First-principles data

## As2 Ba2 Mn1 O2 Zn2 [I4/mmm, No. 139]
r²SCAN results
mass density: 6.13 g cm⁻³
atomization energy per atom: 3.96 eV per atom
density of states at the Fermi energy: 0.05 per eV per atom

## N1 Sn1 U3 [Pm-3m, No. 221]
r²SCAN results
mass density: 12.42 g cm⁻³
atomization energy per atom: 5.53 eV per atom
density of states at the Fermi energy: 1.144 per eV per atom

## Pt2 Te3 [R-3m, No. 166], no spin
optB86b-vdW results
mass density: 10.37 g cm⁻³
density of states at the Fermi energy: 0.315 per eV per atom

## Sr3O2Cl2 [R-3m]
r2SCAN+rVV10 results
mass density: 3.93 g cm⁻³
signed distance to the hull of all other phases (positive above): 186 meV per atom
atomization energy per atom: 4.86 eV per atom

## RbAlTiO4 [P63]
r²SCAN results
mass density: 3.11 g cm⁻³
atomization energy per atom: 5.97 eV per atom

## N2 Sc1 Ta1 [P63/mmc, No. 194]
GGA-PBE results
mass density: 9.72 g cm⁻³
signed distance to the hull of all other phases (positive above): -103 meV per atom
atomization energy per atom: 7.34 eV per atom
density of states at the Fermi energy: 0.01 per eV per atom

## Y4Mg3Pt2 [P2/m]
r²SCAN results
mass density: 5.96 g cm⁻³
signed distance to the hull of all other phases (positive above): 46 meV per atom
atomization energy per atom: 4.33 eV per atom
density of states at the Fermi energy: 0.69 per eV per atom

## Be2 H2 Zr1 [P-3m1, No. 164]
GGA-PBE results
mass density: 4.39 g cm⁻³
signed distance to the hull of all other phases (positive above): 84 meV per atom
atomization energy per atom: 3.93 eV per atom
density of states at the Fermi energy: 0.04 per eV per atom

## Fe5 K1 O6 [P1, No. 1]
r2SCAN+U results
mass density: 5.21 g cm⁻³
signed distance to the hull of all other phases (positive above): 72 meV per atom
density of states at the Fermi energy: 0.21 per eV per atom

## Au2 Ge2 Tm1 [I4/mmm, No. 139]
r²SCAN results
mass density: 12.10 g cm⁻³
signed distance to the hull of all other phases (positive above): 171 meV per atom
density of states at the Fermi energy: 0.22 per eV per atom

## Ce1 Mg8 Zn1 [C2/m, No. 12]
r²SCAN results
mass density: 2.96 g cm⁻³
signed distance to the hull of all other phases (positive above): 81 meV per atom
atomization energy per atom: 1.92 eV per atom
density of states at the Fermi energy: 0.56 per eV per atom

## half-Heusler MnCoSb
GGA-PBE results
mass density: 7.94 g cm⁻³
signed distance to the hull of all other phases (positive above): 23 meV per atom
atomization energy per atom: 3.94 eV per atom
density of states at the Fermi energy: 0.60 per eV per atom

## Be2 Ga2 O5 [C2221, No. 20]
r²SCAN results
mass density: 5.05 g cm⁻³
atomization energy per atom: 5.39 eV per atom

## Pt4 Sc4 Si7 [I4/mmm, No. 139]
r²SCAN results
mass density: 7.97 g cm⁻³
signed distance to the hull of all other phases (positive above): 185 meV per atom
atomization energy per atom: 5.60 eV per atom
density of states at the Fermi energy: 0.35 per eV per atom

## Sb2O3 (antimony trioxide) [Iba2, No. 45]
r2SCAN+D4 results
mass density: 5.83 g cm⁻³
signed distance to the hull of all other phases (positive above): 21 meV per atom
expt.: Sb2O3 (phase not stated): density 5.7 g/cm³ (powder, relative density of pigment)

## Ca1 Ni4 Sn2 [I4/mcm, No. 140]
r²SCAN results
mass density: 7.48 g cm⁻³
signed distance to the hull of all other phases (positive above): -21 meV per atom
atomization energy per atom: 4.20 eV per atom
density of states at the Fermi energy: 0.57 per eV per atom